Relaxed structures from a DFT study of N on O's site near the interface of Al2O3 on Al0.25Ga0.75N(0001)

They can include metastable forms and reference structures, such as a clean host or a free molecule. Learned potentials proposed many of the starting structures, and made any amorphous part.

A periodic cell (Al71Ga56H4N76O78, charge -1), relaxed in r2SCAN:
285
Lattice="11.4785 0 0 -0.4415 11.47 0 -0.3357 -0.4538 23.5157" pbc="T T T"
N 3.482 0.893 0.015
N 5.566 3.185 0.039
N 8.711 2.407 0.146
N 2.518 4.007 0.12
N 10.937 4.804 0.103
N 7.832 5.503 0.066
N 0.791 10.098 0.057
N 0.345 1.691 0.19
N 4.7 6.299 0.2
N 6.911 8.602 0.185
N 6.525 0.173 0.313
N 1.725 7.09 0.273
N 10.03 7.853 0.322
N 3.941 9.338 0.256
N 9.102 10.93 0.323
Al 5.163 1.467 0.726
Ga 2.171 2.186 0.719
Ga 10.464 3.017 0.74
Ga 7.337 3.727 0.684
Ga 4.31 4.473 0.763
Ga 1.206 5.262 0.797
Ga 9.561 6.008 0.803
Ga 6.527 6.772 0.777
Al 3.476 7.582 0.84
Ga 0.344 8.36 0.846
Ga 2.555 10.631 0.756
Ga 10.945 11.347 0.798
Al 8.272 0.728 0.875
Ga 8.657 9.101 0.895
Al 5.656 9.846 0.86
N 5.156 1.401 2.669
N 2.138 2.176 2.694
N 10.501 2.977 2.694
N 7.382 3.733 2.682
N 4.299 4.498 2.721
N 1.224 5.312 2.749
N 6.506 6.807 2.731
N 3.382 7.568 2.726
N 5.646 9.903 2.744
N 2.536 10.678 2.716
N 10.933 11.38 2.741
N 8.224 0.691 2.752
N 9.597 6.021 2.756
N 0.379 8.315 2.786
N 8.71 9.1 2.81
Al 6.488 0.194 3.339
Al 3.427 0.94 3.334
Ga 0.349 1.707 3.35
Ga 8.721 2.483 3.348
Ga 5.622 3.202 3.317
Ga 2.532 3.984 3.339
Ga 4.735 6.291 3.347
Ga 3.853 9.373 3.344
Ga 10.935 4.753 3.374
Ga 7.816 5.51 3.352
Al 1.667 7.053 3.369
Ga 10.054 7.815 3.375
Ga 6.937 8.588 3.4
Ga 0.793 10.124 3.392
Ga 9.148 10.901 3.388
N 6.505 0.189 5.236
N 3.389 0.905 5.25
N 0.297 1.73 5.306
N 8.77 2.483 5.303
N 5.628 3.221 5.271
N 2.527 3.983 5.289
N 10.912 4.711 5.33
N 7.794 5.552 5.302
N 4.776 6.322 5.301
N 1.648 7.043 5.263
N 10.019 7.848 5.321
N 6.973 8.572 5.346
N 3.822 9.396 5.292
N 0.81 10.136 5.335
N 9.156 10.849 5.338
Ga 8.27 0.69 5.927
Ga 5.159 1.439 5.904
Ga 2.081 2.2 5.946
Al 10.488 2.965 5.947
Ga 7.4 3.738 5.912
Ga 4.303 4.513 5.888
Ga 1.206 5.262 5.947
Ga 9.591 6.033 5.913
Al 6.512 6.815 5.901
Ga 3.411 7.589 5.912
Ga 0.331 8.335 5.932
Al 8.72 9.094 5.924
Ga 5.616 9.878 5.912
Al 2.535 10.641 5.924
Ga 11.373 -0.073 5.96
N 4.254 4.502 7.825
N 9.604 6.02 7.844
N 6.51 6.821 7.78
N 8.738 9.108 7.812
N 2.551 10.617 7.822
N -0.073 -0.041 7.914
N 8.27 0.714 7.882
N 5.144 1.456 7.851
N 2.041 2.237 7.921
N 10.48 2.908 7.852
N 7.424 3.699 7.856
N 1.237 5.233 7.914
N 3.414 7.634 7.859
N 0.332 8.326 7.873
N 5.566 9.887 7.854
Ga 5.617 3.247 8.446
Ga 7.823 5.531 8.45
Ga 4.738 6.309 8.409
Ga 6.949 8.63 8.433
Ga 6.486 0.201 8.505
Ga 3.38 0.933 8.516
Al 0.312 1.698 8.55
Al 8.734 2.457 8.473
Al 2.556 3.98 8.481
Ga 10.887 4.729 8.51
Ga 1.659 7.061 8.503
Ga 10.04 7.798 8.507
Al 3.84 9.387 8.47
Ga 0.79 10.102 8.538
Ga 9.179 10.89 8.502
N 4.734 6.289 10.325
N 8.761 2.475 10.357
N 5.59 3.284 10.38
N 2.636 3.99 10.389
N 7.781 5.545 10.365
N 10.046 7.772 10.433
N 6.924 8.715 10.359
N 3.837 9.422 10.364
N 9.199 10.893 10.442
N 6.442 0.214 10.461
N 3.352 0.902 10.483
N 0.286 1.688 10.499
N 10.865 4.698 10.458
N 1.67 7.039 10.469
N 0.834 10.056 10.497
Ga 7.399 3.748 10.933
Ga 1.206 5.21 10.887
Ga 6.486 6.866 10.922
Ga 5.112 1.528 11.034
Al 4.364 4.573 10.988
Ga 3.466 7.605 10.976
Ga 8.741 9.11 10.997
Al 5.578 9.915 10.996
Ga 8.264 0.691 11.076
Ga 2.064 2.243 11.075
Al 10.446 2.949 11.057
Ga 0.311 8.262 11.14
Al 2.534 10.608 11.11
Ga -0.08 -0.182 11.195
Ga 9.51 6.011 11.25
H 8.287 0.634 12.607
O 1.156 5.018 12.72
O 6.47 7.402 12.669
O 5.284 9.942 12.732
O 7.309 3.325 12.751
O 4.718 4.775 12.753
O 3.795 7.496 12.789
O 9.011 8.975 12.831
O 4.714 2.032 12.854
O 10.408 2.993 12.885
O 2.555 10.796 12.903
O 1.857 2.453 12.995
N 8.925 6.046 12.992
O 0.238 7.904 13.04
O -0.275 10.716 12.996
Al 8.069 7.6 13.437
Al 5.681 3.396 13.633
Al 0.499 3.607 13.695
Al 5.261 8.321 13.69
Al 8.762 2.923 13.766
Al 3.959 6.047 13.803
Al 0.81 6.396 13.783
Al 4.127 10.782 13.845
Al 3.299 2.182 13.991
Al 10.522 9.14 13.968
Al 1.114 11.139 14.178
O 8.693 1.319 14.612
O -0.338 5.341 14.631
Al 9.336 5.729 14.739
O 2.381 6.178 14.672
O 6.965 8.54 14.732
O 5.558 0.42 14.817
O 4.135 3.548 14.85
O 5.079 6.791 14.915
O 4.215 9.335 14.871
O 3.121 0.683 14.984
O 9.73 7.638 15.041
O 0.446 0.808 15.06
O 6.685 2.944 15.101
O 9.053 3.962 15.122
O 0.769 9.66 15.146
O 9.473 10.216 15.112
Al 10.166 0.466 15.239
Al 7.055 1.113 15.427
O 0.869 3.353 15.425
O 7.524 5.861 15.599
Al 8.004 9.544 15.808
Al 6.509 7.245 16
Al 7.512 4.156 16.21
Al 4.525 0.766 16.352
Al -0.141 4.751 16.358
Al 2.341 6.349 16.438
O 7.263 11.013 16.389
Al 0.55 1.932 16.555
Al 4.353 3.871 16.589
Al 4.021 9.037 16.558
O 10.307 1.285 16.778
O 2.512 8.1 16.761
Al 0.995 9.133 16.791
O 9.754 5.714 16.884
O 0.745 6.117 16.947
Al 9.668 7.498 16.893
O 6.158 1.352 17.04
O 8.003 8.199 16.975
O 3.814 2.272 17.132
O 5.312 7.961 17.22
O 5.923 4.417 17.25
O 3.274 5.122 17.304
O 10.828 8.789 17.342
O 3.952 10.672 17.3
O -0.223 3.41 17.568
O 8.479 3.709 17.71
Al 7.166 0.284 17.916
O 1.507 1.331 18.004
Al 9.606 2.388 17.954
O 1.587 9.824 18.383
O 8.484 1.103 18.648
Al 9.072 5.268 18.573
Al 3.253 2.239 18.806
O 9.725 7.162 18.924
Al 5.067 7.587 18.937
Al 10.26 9.188 19.004
Al 1.51 -0.078 19.112
Al 5.883 4.551 19.058
O 5.896 10.713 19.084
O 2.095 3.598 19.217
Al 2.919 5.227 19.242
O 8.673 10.029 19.229
Al 4.079 10.582 19.209
O -0.638 10.916 19.201
Al 0.266 3.365 19.341
O 4.643 5.929 19.321
O 3.751 8.74 19.275
O 1.693 6.575 19.386
O 3.398 0.539 19.481
O 10.548 2.06 19.492
O 4.774 3.199 19.537
O 10.635 4.852 19.53
Al 1.954 8.378 19.535
Al 9.838 0.388 19.564
O 7.514 5.145 19.588
Al -0.175 6.589 19.704
Al 7.096 9.608 19.72
O 6.492 8.012 19.807
O 0.135 8.447 19.98
O 1.578 -0.333 21.029
O 6.696 1.995 21.22
O 0.534 3.52 21.225
O 3.03 5.041 21.179
O 3.987 10.544 21.197
O 9.277 0.533 21.292
O 3.393 2.21 21.439
Al 5.209 2.857 21.413
O 5.779 4.679 21.428
O 2.055 8.601 21.358
Al 3.179 0.385 21.547
O 8.916 3.772 21.471
Al 7.575 5.053 21.513
O 10.825 6.301 21.474
O 7.211 9.684 21.496
O 8.008 6.848 21.612
O 4.817 7.564 21.604
O 10.003 9.202 21.617
Al 0.469 9.522 21.622
Al 10.579 4.474 21.692
Al 8.318 2.042 21.763
Al 2.226 3.559 21.753
Al 4.455 5.819 21.845
Al 6.614 7.997 21.753
Al 3.674 8.935 21.906
Al 9.62 7.465 22.009
Al 8.728 10.399 22.019
H 0.006 1.215 22.683
H 6.215 -0.299 22.802
H 1.353 6.657 22.768

A periodic cell (Al71Ga56H4N76O78, net moment 1 μB), relaxed in r2SCAN:
285
Lattice="11.4785 0 0 -0.4415 11.47 0 -0.3357 -0.4538 23.5157" pbc="T T T"
N 3.478 0.894 0.017
N 5.563 3.186 0.038
N 8.709 2.408 0.149
N 2.515 4.009 0.123
N 10.935 4.805 0.112
N 7.829 5.504 0.065
N 0.787 10.1 0.061
N 0.342 1.692 0.195
N 4.697 6.299 0.202
N 6.906 8.603 0.185
N 6.522 0.173 0.315
N 1.722 7.09 0.276
N 10.026 7.853 0.326
N 3.934 9.338 0.255
N 9.099 10.931 0.329
Al 5.16 1.467 0.727
Ga 2.168 2.187 0.723
Ga 10.461 3.015 0.747
Ga 7.335 3.728 0.686
Ga 4.308 4.473 0.766
Ga 1.205 5.263 0.803
Ga 9.556 6.009 0.809
Ga 6.525 6.773 0.78
Al 3.473 7.582 0.845
Ga 2.551 10.632 0.76
Ga 10.942 11.348 0.804
Al 8.269 0.729 0.879
Ga 0.341 8.361 0.85
Ga 8.652 9.101 0.899
Al 5.651 9.846 0.86
N 5.157 1.401 2.671
N 2.139 2.177 2.698
N 10.501 2.978 2.701
N 7.383 3.735 2.685
N 4.301 4.498 2.725
N 6.508 6.807 2.735
N 3.383 7.568 2.731
N 5.646 9.902 2.746
N 2.538 10.677 2.721
N 10.934 11.38 2.747
N 8.225 0.692 2.757
N 1.225 5.312 2.756
N 9.597 6.022 2.762
N 0.38 8.315 2.791
N 8.71 9.1 2.815
Al 6.488 0.193 3.34
Al 3.429 0.94 3.335
Ga 5.624 3.202 3.319
Ga 2.534 3.984 3.34
Ga 3.855 9.373 3.347
Ga 0.351 1.707 3.35
Ga 8.72 2.484 3.35
Ga 10.936 4.754 3.377
Ga 7.817 5.51 3.355
Ga 4.737 6.292 3.351
Al 1.669 7.053 3.372
Ga 10.055 7.815 3.379
Ga 6.937 8.588 3.404
Ga 0.794 10.124 3.394
Ga 9.149 10.901 3.39
N 6.509 0.187 5.24
N 3.394 0.904 5.253
N 0.302 1.73 5.309
N 8.772 2.484 5.309
N 5.633 3.221 5.277
N 2.534 3.983 5.293
N 10.917 4.712 5.337
N 7.799 5.552 5.309
N 4.784 6.322 5.308
N 1.655 7.044 5.269
N 10.024 7.847 5.33
N 3.828 9.395 5.298
N 0.815 10.136 5.34
N 9.161 10.848 5.343
N 6.977 8.57 5.354
Ga 8.274 0.689 5.923
Ga 5.165 1.438 5.902
Ga 2.087 2.199 5.942
Al 10.493 2.964 5.942
Ga 7.404 3.74 5.913
Ga 4.309 4.514 5.888
Ga 1.214 5.263 5.944
Ga 9.596 6.033 5.914
Al 6.519 6.814 5.906
Ga 3.418 7.589 5.914
Ga 0.338 8.335 5.931
Al 8.723 9.095 5.925
Ga 5.622 9.876 5.914
Al 2.541 10.64 5.924
Ga 11.378 -0.074 5.958
N 4.264 4.503 7.831
N 6.526 6.817 7.794
N 8.744 9.108 7.82
N 2.56 10.616 7.825
N -0.065 -0.043 7.917
N 8.277 0.714 7.883
N 5.153 1.454 7.853
N 2.051 2.236 7.922
N 10.49 2.908 7.851
N 7.432 3.706 7.867
N 1.249 5.234 7.918
N 9.612 6.019 7.856
N 3.426 7.631 7.867
N 0.344 8.325 7.878
N 5.577 9.883 7.863
Ga 5.622 3.244 8.44
Ga 4.752 6.308 8.413
Ga 6.956 8.626 8.439
Ga 6.494 0.2 8.502
Ga 3.388 0.93 8.511
Al 0.323 1.696 8.54
Al 8.743 2.456 8.462
Al 2.567 3.978 8.477
Ga 10.905 4.723 8.491
Ga 7.833 5.531 8.458
Ga 1.671 7.06 8.503
Ga 10.053 7.804 8.493
Al 3.848 9.386 8.472
Ga 0.801 10.103 8.534
Ga 9.187 10.893 8.497
N 8.771 2.475 10.348
N 4.762 6.289 10.333
N 5.599 3.279 10.379
N 2.649 3.989 10.389
N 7.802 5.542 10.405
N 10.061 7.775 10.433
N 6.934 8.705 10.375
N 3.848 9.422 10.37
N 9.208 10.893 10.443
N 6.453 0.212 10.466
N 3.362 0.899 10.483
N 0.297 1.69 10.492
N 10.881 4.695 10.451
N 1.686 7.036 10.479
N 0.845 10.055 10.501
Ga 7.402 3.724 10.917
Ga 1.227 5.206 10.887
Ga 5.117 1.523 11.031
Al 10.453 2.941 11.045
Al 4.377 4.572 10.984
Ga 6.5 6.873 10.954
Ga 3.486 7.604 10.974
Ga 8.748 9.113 10.995
Al 5.59 9.913 10.991
Ga 8.274 0.691 11.065
Ga 2.077 2.239 11.064
Ga 9.551 6.013 11.142
Ga 0.332 8.265 11.137
Al 2.546 10.608 11.113
Ga -0.067 -0.173 11.182
H 8.3 0.703 12.599
O 4.731 4.775 12.746
O 1.141 5 12.721
O 6.58 7.342 12.728
O 5.331 9.902 12.732
O 7.339 3.404 12.762
O 3.853 7.479 12.782
O 9.057 9.001 12.825
O 4.731 2.038 12.854
O 10.403 2.978 12.876
O 2.587 10.796 12.911
O 1.864 2.435 12.987
N 9.021 6.098 12.99
O 0.209 7.881 13.045
O -0.248 10.742 12.989
Al 5.684 3.406 13.627
Al 8.136 7.692 13.557
Al 0.505 3.569 13.671
Al 5.3 8.286 13.699
Al 8.762 2.868 13.757
Al 3.968 6.031 13.807
Al 0.811 6.379 13.787
Al 4.163 10.733 13.83
Al 10.568 9.212 13.946
Al 3.311 2.184 13.987
Al 1.134 11.175 14.188
O 8.674 1.287 14.619
O -0.381 5.362 14.618
O 2.383 6.179 14.659
O 5.532 0.401 14.819
O 4.126 3.567 14.842
O 6.95 8.566 14.763
Al 9.299 5.688 14.862
O 5.088 6.773 14.92
O 4.229 9.306 14.868
O 3.082 0.713 15.002
O 9.59 7.608 14.986
O 0.425 0.816 15.059
O 6.661 2.916 15.09
O 9.015 3.929 15.1
O 0.742 9.666 15.122
O 9.466 10.202 15.125
Al 10.152 0.458 15.259
Al 7.03 1.092 15.434
O 0.858 3.364 15.406
O 7.498 5.836 15.57
Al 7.992 9.553 15.851
Al 6.494 7.235 16.018
Al 7.469 4.121 16.21
Al -0.116 4.747 16.339
Al 4.496 0.766 16.356
Al 2.338 6.365 16.428
O 7.254 11.02 16.414
Al 0.543 1.936 16.555
Al 4.329 3.877 16.588
Al 4.017 9.039 16.56
O 2.5 8.114 16.738
O 10.296 1.29 16.784
O 9.735 5.703 16.826
Al 0.98 9.134 16.776
O 0.726 6.152 16.899
Al 9.643 7.488 16.917
O 6.136 1.35 17.039
O 7.979 8.177 16.984
O 3.8 2.28 17.133
O 5.907 4.415 17.247
O 5.297 7.954 17.225
O 3.253 5.131 17.295
O 10.798 8.795 17.303
O 3.938 10.672 17.298
O -0.219 3.418 17.554
O 8.471 3.711 17.691
Al 7.147 0.302 17.937
O 1.497 1.332 17.994
Al 9.598 2.394 17.956
O 1.558 9.822 18.367
Al 9.06 5.259 18.566
O 8.472 1.118 18.656
Al 3.255 2.245 18.815
O 9.713 7.133 18.868
Al 5.052 7.59 18.948
Al 10.261 9.218 18.981
Al 1.506 -0.072 19.105
Al 5.871 4.552 19.067
O 5.884 10.717 19.091
O 2.089 3.602 19.209
Al 2.907 5.232 19.246
O 8.664 10.03 19.207
Al 4.068 10.581 19.217
O -0.648 10.932 19.186
Al 0.263 3.373 19.338
O 4.631 5.928 19.311
O 3.729 8.741 19.263
O 1.673 6.574 19.366
O 3.384 0.538 19.473
O 10.543 2.07 19.486
O 4.77 3.194 19.537
O 10.627 4.854 19.498
Al 1.932 8.378 19.527
Al 9.831 0.4 19.566
O 7.508 5.141 19.58
Al -0.193 6.585 19.694
Al 7.091 9.613 19.723
O 6.482 8.018 19.806
O 0.107 8.441 19.955
O 1.566 -0.334 21.023
O 6.693 1.997 21.218
O 0.528 3.534 21.22
O 3.022 5.047 21.177
O 3.968 10.539 21.193
O 9.274 0.534 21.292
O 2.033 8.598 21.348
O 3.383 2.211 21.432
Al 5.205 2.855 21.421
O 5.773 4.683 21.419
O 8.913 3.774 21.47
Al 7.571 5.055 21.515
O 10.803 6.298 21.459
O 7.214 9.685 21.495
Al 3.165 0.385 21.552
O 8.001 6.851 21.606
O 4.805 7.566 21.596
O 10.001 9.205 21.617
Al 0.457 9.526 21.628
Al 10.573 4.474 21.711
Al 8.313 2.044 21.768
Al 2.219 3.563 21.757
Al 4.448 5.819 21.85
Al 6.607 8 21.755
Al 3.655 8.931 21.906
Al 9.612 7.467 22.015
Al 8.727 10.402 22.027
H 0.002 1.215 22.688
H 6.214 -0.298 22.804
H 1.351 6.658 22.771

A periodic cell (Al71Ga56H4N76O78, charge +1), relaxed in r2SCAN:
285
Lattice="11.4785 0 0 -0.4415 11.47 0 -0.3357 -0.4538 23.5157" pbc="T T T"
N 3.482 0.883 0.016
N 5.57 3.175 0.046
N 2.522 3.999 0.124
N 10.939 4.795 0.117
N 7.833 5.491 0.077
N 0.794 10.09 0.062
N 0.351 1.682 0.196
N 8.716 2.396 0.155
N 4.705 6.287 0.208
N 6.91 8.586 0.196
N 6.529 0.162 0.314
N 1.729 7.08 0.277
N 10.032 7.838 0.338
N 3.935 9.326 0.251
N 9.107 10.918 0.337
Al 5.167 1.454 0.721
Ga 2.177 2.178 0.72
Ga 10.471 3.004 0.742
Ga 7.342 3.716 0.687
Ga 4.315 4.462 0.764
Ga 1.214 5.254 0.798
Ga 9.562 5.996 0.813
Ga 6.531 6.758 0.785
Al 3.481 7.573 0.842
Ga 0.351 8.353 0.846
Ga 2.558 10.623 0.756
Ga 10.952 11.339 0.801
Al 8.276 0.717 0.878
Ga 8.658 9.091 0.901
Al 5.654 9.836 0.853
N 5.174 1.396 2.672
N 2.158 2.173 2.7
N 10.52 2.972 2.702
N 7.401 3.732 2.702
N 4.319 4.494 2.729
N 3.402 7.565 2.733
N 5.66 9.9 2.745
N 2.557 10.674 2.721
N 10.951 11.377 2.748
N 8.24 0.688 2.76
N 1.245 5.308 2.756
N 9.613 6.016 2.78
N 6.526 6.801 2.752
N 0.399 8.312 2.791
N 8.726 9.098 2.82
Al 6.504 0.19 3.338
Al 3.449 0.937 3.333
Ga 0.373 1.702 3.345
Ga 8.743 2.475 3.34
Ga 5.636 3.194 3.31
Ga 2.553 3.978 3.336
Ga 4.749 6.286 3.345
Ga 3.872 9.37 3.343
Ga 10.962 4.746 3.365
Ga 7.834 5.507 3.359
Al 1.689 7.05 3.366
Ga 10.076 7.82 3.365
Ga 6.951 8.592 3.395
Ga 0.815 10.124 3.386
Ga 9.168 10.901 3.384
N 6.535 0.193 5.244
N 3.425 0.908 5.256
N 0.332 1.734 5.308
N 8.804 2.481 5.31
N 5.655 3.22 5.279
N 2.568 3.983 5.295
N 10.956 4.71 5.337
N 4.805 6.323 5.312
N 1.686 7.045 5.267
N 10.057 7.86 5.327
N 3.857 9.397 5.301
N 0.847 10.143 5.335
N 9.187 10.854 5.342
N 7.829 5.557 5.359
N 7 8.581 5.353
Ga -0.07 -0.07 5.948
Ga 8.3 0.687 5.926
Ga 5.19 1.437 5.911
Ga 2.118 2.2 5.941
Al 10.526 2.962 5.94
Ga 7.424 3.707 5.871
Ga 4.338 4.515 5.893
Ga 1.258 5.264 5.937
Ga 9.667 6.049 5.866
Al 6.524 6.842 5.875
Ga 3.445 7.595 5.914
Ga 0.379 8.347 5.916
Al 8.748 9.104 5.916
Ga 5.646 9.887 5.916
Al 2.572 10.646 5.921
N 4.311 4.509 7.841
N 6.552 6.838 7.803
N 8.772 9.118 7.813
N 2.603 10.625 7.823
N -0.029 -0.035 7.907
N 8.309 0.735 7.89
N 5.197 1.469 7.869
N 2.09 2.244 7.923
N 10.523 2.916 7.853
N 7.466 3.714 7.877
N 1.297 5.24 7.914
N 9.676 6.037 7.86
N 3.471 7.637 7.872
N 0.392 8.336 7.862
N 5.616 9.895 7.869
Ga 7.882 5.54 8.082
Ga 4.775 6.308 8.434
Ga 6.532 0.21 8.523
Ga 3.428 0.939 8.516
Al 0.364 1.7 8.536
Al 8.783 2.468 8.483
Ga 5.654 3.252 8.476
Al 2.613 3.979 8.482
Ga 10.97 4.716 8.479
Ga 1.712 7.07 8.496
Ga 10.103 7.848 8.47
Ga 6.992 8.656 8.461
Al 3.888 9.396 8.477
Ga 0.843 10.118 8.522
Ga 9.224 10.909 8.485
N 8.801 2.514 10.361
N 5.68 3.31 10.411
N 2.715 3.988 10.397
N 10.959 4.697 10.434
N 4.825 6.289 10.352
N 10.132 7.828 10.398
N 6.967 8.711 10.39
N 3.888 9.431 10.371
N 9.243 10.904 10.422
N 6.503 0.226 10.492
N 3.412 0.915 10.483
N 0.333 1.7 10.483
N 1.732 7.045 10.468
N 0.887 10.079 10.486
Ga 1.312 5.211 10.889
Al 10.492 2.946 11.042
Al 4.436 4.576 11.023
Ga 3.525 7.62 10.981
Ga 8.781 9.129 10.983
Al 5.612 9.933 11.04
Ga 8.325 0.702 11.072
Ga 5.163 1.535 11.061
Ga 2.115 2.239 11.075
Ga 7.455 3.71 11.085
Ga 9.807 6.091 11.135
Ga 6.503 6.916 11.061
Ga 0.404 8.302 11.133
Al 2.584 10.624 11.11
Ga -0.038 -0.163 11.168
N 7.908 5.591 11.323
H 8.462 0.704 12.6
O 1.142 4.994 12.706
N 8.741 6.031 12.706
O 7.297 3.16 12.839
O 4.771 4.769 12.786
O 3.81 7.492 12.791
O 6.475 7.497 12.77
O 9.039 8.999 12.805
O 5.26 9.98 12.764
O 4.697 2.009 12.872
O 10.4 2.949 12.86
O 2.538 10.796 12.896
O 1.847 2.43 12.987
O 0.19 7.858 13.018
O -0.27 10.728 12.97
Al 8.075 7.708 13.532
Al 5.661 3.342 13.696
Al 0.48 3.572 13.658
Al 5.221 8.365 13.749
Al 8.783 2.748 13.763
Al 3.964 6.042 13.81
Al 0.783 6.359 13.792
Al 10.552 9.206 13.901
Al 4.086 10.81 13.88
Al 3.276 2.165 14.005
Al 1.112 11.139 14.177
O 11.002 5.305 14.511
O 2.365 6.148 14.64
O 8.668 1.218 14.67
Al 9.181 5.614 14.729
O 6.904 8.595 14.797
O 5.536 0.402 14.876
O 4.09 3.539 14.854
O 5.032 6.813 14.946
O 9.476 7.473 14.858
O 4.149 9.35 14.891
O 3.1 0.65 14.975
O 0.418 0.769 15.08
O 8.965 3.877 15.062
O 0.713 9.616 15.087
O 9.455 10.133 15.134
O 6.603 2.88 15.181
Al 10.149 0.39 15.308
O 0.805 3.346 15.388
Al 7.029 1.072 15.505
O 7.431 5.786 15.511
Al 7.965 9.531 15.885
Al 6.471 7.219 16.01
Al 7.439 4.098 16.228
Al -0.2 4.724 16.289
Al 4.512 0.746 16.405
Al 2.306 6.337 16.408
O 7.271 11.003 16.476
Al 0.525 1.923 16.563
Al 4.312 3.863 16.6
Al 3.994 9.023 16.583
O 2.483 8.079 16.737
Al 0.956 9.085 16.746
O 10.292 1.258 16.809
O 9.68 5.64 16.794
O 0.654 6.165 16.756
Al 9.625 7.411 16.875
O 7.98 8.114 16.963
O 6.131 1.317 17.114
O 3.79 2.26 17.137
O 5.293 7.954 17.237
O 5.882 4.423 17.265
O 3.209 5.107 17.292
O 10.766 8.741 17.251
O 3.93 10.652 17.331
O -0.235 3.41 17.547
O 8.45 3.673 17.693
Al 7.151 0.276 17.998
O 1.493 1.319 17.991
Al 9.59 2.37 17.976
O 1.527 9.79 18.336
Al 9.046 5.228 18.564
O 8.474 1.104 18.699
Al 3.246 2.225 18.824
O 9.703 7.084 18.836
Al 10.25 9.189 18.934
Al 5.04 7.573 18.953
Al 1.497 -0.098 19.086
Al 5.856 4.539 19.081
O 5.881 10.683 19.131
O 2.084 3.583 19.218
Al 2.889 5.218 19.243
O 8.658 9.993 19.199
Al 4.066 10.56 19.238
O -0.656 10.902 19.155
Al 0.259 3.357 19.337
O 4.61 5.912 19.313
O 1.637 6.547 19.318
O 3.709 8.719 19.269
O 3.371 0.515 19.479
O 10.557 2.046 19.492
O 4.764 3.173 19.544
O 10.613 4.826 19.505
Al 1.907 8.354 19.506
Al 9.842 0.377 19.578
O 7.501 5.116 19.585
Al -0.22 6.563 19.693
Al 7.093 9.574 19.737
O 6.473 7.985 19.817
O 0.08 8.416 19.933
O 1.551 -0.357 21.013
O 6.691 1.972 21.23
O 0.525 3.518 21.225
O 3.006 5.045 21.178
O 3.951 10.518 21.198
O 9.284 0.51 21.302
O 2.012 8.566 21.335
O 3.379 2.196 21.437
Al 5.204 2.834 21.42
O 5.768 4.666 21.421
Al 3.151 0.368 21.546
O 8.91 3.754 21.477
Al 7.569 5.036 21.514
O 10.796 6.281 21.46
O 7.224 9.654 21.506
O 8.001 6.83 21.616
O 4.798 7.549 21.604
O 10.007 9.184 21.635
Al 0.446 9.507 21.622
Al 10.569 4.456 21.709
Al 8.315 2.023 21.768
Al 2.216 3.551 21.754
Al 4.442 5.803 21.85
Al 6.602 7.975 21.764
Al 3.636 8.906 21.898
Al 9.61 7.449 22.025
Al 8.733 10.38 22.035
H 0.011 1.206 22.689
H 6.222 -0.307 22.803
H 1.361 6.649 22.771
